First-principles data

Formula  Symmetry  Method  Result
cobalt fluorosilicate (CoSiF6)  R-3  r²SCAN+U  gap slope with pressure -4.8 meV/GPa; theoretical gap slope with log volume 0.17 eV; theoretical least direct gap slope with log volume 0.19 eV; log moment slope with log volume 0.00; hydrostatic bulk modulus 34.4 GPa
AgAuSn2Se4  Fmm2  r²SCAN+rVV10  states at Fermi level with spin-orbit coupling 0.16 per eV per atom
CaN6Zr5  C2/m  r2SCAN meta-GGA  bulk modulus 236 GPa
lanthanum yttrium sulfide (LaYS3)  Pnma  r²SCAN+rVV10  bulk modulus 72 GPa